Calculated properties

HSE06//r2SCAN+rVV10 gives the reaction H(g) → H(surface) on bare GaAs(110) following hydrogen adsorption, 11.8 × 10¹⁴ cm⁻² H added (surface area of 1.35 nm² per cell) (remark: r2SCAN+rVV10 missed its lab check on metals; a rebuilt layer, which a real surface needn't reach) a mean reaction energy (from zero up to this coverage) of -2.28 eV.